DFT results

compound, symmetry, system, functional, remark, result, experiment
V5Al2, C2/m, "(001) surface, 6.6 Å film", r2SCAN-L, -, density of states N(E) averaged over approximately EF ± 0.2 eV 1.248 states/eV per atom, -
hexagonal AsGa3P2, "P6_3mc, hexagonal", "substitutional mercury on the gallium site (Hg_Ga) (next to 1 As and 3 P), 1 in 24", PBEsol, -, substitutional energy 1.58 eV, -
cubic Cu5O8, "F-43m, cubic", -, WC, doubtful: it includes the strain energy of another functional's geometry, ΔHf -0.31 eV atom⁻¹, -
tetragonal HfSi3Ta4(101) surface, "I4/mcm, tetragonal", 11.3 Å film, HSE06, doubtful: it includes the strain energy of another functional's geometry, γ_surf 2.07 J/m2, -
Rb2CaAgF6, P4/mmm, "neutral F vacancy (next to 2 Ca), 30-atom cell, from the pure elements", N12, doubtful: it includes the strain energy of another functional's geometry, formation enthalpy 2.57 eV, -
gamma-O2Te, -, "substitutional beryllium on the tellurium site (Be_Te), 1 in 8", r2SCAN, doubtful, ΔV/V (per-atom volumes) 1.795 %, -
monoclinic Ni3PdSi2Y4, "Cm, monoclinic", -, PET-OMat-S (machine-learned potential), -, transverse elastic wave velocity in the polycrystal 2.350 km s⁻¹; elastic Debye temperature θD 296.7 K, -
3R-S2Ta, -, -, HSE06+D3(BJ), -, computed electronic band gap 0.00 eV, -
orthorhombic FeO4S, "Pnma, orthorhombic", -, SOGGA, -, highest spin magnetic moment among all atomic sites 3.605 μ_B, "FeO4S (orthorhombic, Cmcm): ordered moment = 4.1 μB (for Fe, 4.2 K)"
tetragonal PtTa(101) surface, "P4/mmm, tetragonal", 13.8 Å film, MGGAC, -, density of states N(E) averaged over approximately EF ± 0.2 eV 0.653 states/eV per atom, -
hexagonal In3Ir2Sc3(10-10) surface, "P-62m, hexagonal", 19.2 Å film, r2SCAN+D3(BJ)-ATM+SOC, -, work function 3.53 eV, -
trigonal Br2Ce2Ge, "P-3m1, trigonal", -, rev-vdW-DF2, -, volume per atom 30.8 Å³ per atom, -
hexagonal CaPd12, "P6/mmm, hexagonal", "substitutional cadmium on the palladium site (Cd_Pd) (15-fold site), 2.78% Cd", HSEsol, -, density of states N(E) averaged over approximately EF ± 0.4 eV 0.794 states/eV per atom, -
cubic CoFeMnTi(110) surface, "F-43m, cubic", 8.1 Å film, r2SCAN, doubtful, net magnetization 1.42 μB per atom, -
rhombohedral HfN4Ti2Zr, "R-3m, rhombohedral", "substitutional tungsten on the hafnium site (W_Hf), 1 in 4", HSE06, -, density of states N(E) averaged over approximately EF ± 0.4 eV 0.310 states/eV per atom, -
tetragonal Ni2PtW, "I-4m2, tetragonal", -, vdW-DF-C09, doubtful: it includes the strain energy of another functional's geometry, ΔHf -0.22 eV atom⁻¹, -